First-principles data

Compound & Case & Functional & Remark & Vacuum-level shift ΔE_vac from the unmodified surface, with the slab-interior potential as reference [eV] \\
\hline
a rearranged form of bare β-Si3N4(0001), after replacing 2 N by 3 O at 2.7 places per nm² & 1.50 nm² cell & r2SCAN+rVV10 & a rebuilt layer, which a real surface needn't reach & 0.21 \\
OH-terminated β-Ga2O3(010) (5.8 terminal and 5.8 bridging groups per nm²) after exchange of 8.7 OH groups per nm² for fluorine & 1.37 nm² surface cell & HSE06//r2SCAN+rVV10 & a rebuilt layer, which a real surface needn't reach & 1.76 \\
α-quartz SiO2(0001) surface bearing 9.7 geminal silanols per nm², with 0.7 OH per nm² then replaced by Cl & 1.44 nm² surface cell & HSE06//r2SCAN+rVV10 & - & -0.01 \\
hydroxylated monoclinic HfO2(001), with 7.6 bridging OH per nm², after replacing 0.9 OH per nm² by Cl & 1.05 nm² surface cell & r2SCAN+rVV10 & - & 0.34 \\
initially clean Si(111)-(2×2) adatom–rest-atom surface after adsorption of 1.3 H atoms per nm² & 1.53 nm² surface cell & rev-vdW-DF2//r2SCAN+rVV10 & r2SCAN+rVV10 missed its lab check on level shifts & -0.06 \\
OH-terminated a-InGaZnO4 (rearranged) after substitution of Cl for 6.9 OH per nm² & 1.16 nm² surface cell & rev-vdW-DF2//r2SCAN+rVV10 & a rebuilt layer, which a real surface needn't reach; one patch of a glass that a learned potential made & 1.52 \\
initially bare rutile TiO2(110) surface at HCl coverage of 0.9 nm⁻² & 1.15 nm² surface cell & r2SCAN+rVV10 & sensitive to the slab's thickness & 0.14 \\
Si0.5Ge0.5(100)-(2×1), with one H on each dimer atom, after adsorbing 1.6 HF per nm² & 1.23 nm² cell & HSE06//r2SCAN+rVV10 & a rebuilt layer, which a real surface needn't reach; one random arrangement of the alloy; r2SCAN+rVV10 missed its lab check on level shifts & 0.22 \\
ML-MoS2 with a substitutional O density of 11.5 nm⁻² on S sites & 1.40 nm² surface cell & RPBE//r2SCAN+rVV10 & - & 1.38 \\
initially bare wurtzite ZnO(10-10) after substituting 2 Br for each of 3.0 O per nm² & 1.34 nm² surface cell & RPBE//r2SCAN+rVV10 & a rebuilt layer, which a real surface needn't reach & 0.62 \\
rearranged configuration of a-Al2O3 with surface OH after HF adsorption at 5.4 molecules/nm² & 1.11 nm² surface cell & r2SCAN+rVV10 & a rebuilt layer, which a real surface needn't reach; one patch of a glass that a learned potential made & 0.48 \\
AlN(10-10), with one F on each top Al and one H on each top N, after replacing 2.2 N per nm² by 3 F each & 0.93 nm² surface cell & r2SCAN+rVV10 & a rebuilt layer, which a real surface needn't reach & -0.10 \\
HBr/m-ZrO2(-111) at a coverage of 3.0 HBr per nm², starting from the clean surface & 1.33 nm² surface cell & rev-vdW-DF2//r2SCAN+rVV10 & a rebuilt layer, which a real surface needn't reach & 0.44 \\
Cl/Ge(100), coverage 6.3 Cl nm⁻², adsorbed on the clean p(2×2) buckled-dimer reconstruction & 1.28 nm² surface cell & rev-vdW-DF2//r2SCAN+rVV10 & r2SCAN+rVV10 missed its lab check on level shifts & 1.42 \\